Calculated properties

parallel bilayer of CdI2-type ZnBr2 on GaSe in AbbA CaB stacking, stacking written from the bottom layer up, anion sites capitalized, lattice mismatch fully accommodated by strain | optB86b-vdW (remark: not checked against measurements; sensitive to the choice of valence shells) | interlayer sliding energy relative to the AbbA BcA registry 1.13 meV per unit cell | vertical distance between the nearest atomic planes of adjacent layers 3.252 Å
reaction NiCp(NO)* → Ni(Cp)* + NO* on Al/Ni-terminated NiAl(110) precovered with 3.0 (Cp) per nm², 1.64 nm² surface supercell | r2SCAN+rVV10//rev-vdW-DF2 (remark: the same calculation in rev-vdW-DF2 missed its lab check on clean surfaces' barriers; the clean surface's cell may differ in width) | difference in gas-referenced transition-state energy between the covered and clean surfaces (covered − clean) 0.81 eV
theta-Al₂O₃, vacancy–nitrogen defect pair (VAl–NO), charge -2, spin 1, on the Al site with 4 O at a mean 1.77 Å and the O site with 3 Al at a mean 1.83 Å, about Cs symmetry, nucleus: Al with 6 O at 1.84 to 1.96 Å, part of the defect, 3.53 Å from the atom with the most spin | PBEsol on HSE06 geometries (remark: the isotropic part lacks core polarization) | isotropic ²⁷Al HFCC -0.23 MHz | b(²⁷Al) = (A_∥ − A_iso)/2 0.43 MHz
zinc substituting for hafnium near the interface of amorphous HfO₂ on amorphous InGaZnO₄, within a-HfO₂, 0.5 Å beyond interface 2, first shell of 8 O | HSE06 hybrid DFT (remark: one site in one model; a metastable level; this method missed its lab check) | thermodynamic transition level ε(-1/-2) relative to the valence band maximum of amorphous InGaZnO₄ 1.78 eV | CTL (-1/-2) depth below the a-InGaZnO₄ CBM 0.84 eV | thermodynamic transition level ε(-1/-2) relative to the valence band maximum of amorphous HfO₂ 1.27 eV | CTL (-1/-2) depth below the a-HfO₂ CBM 4.29 eV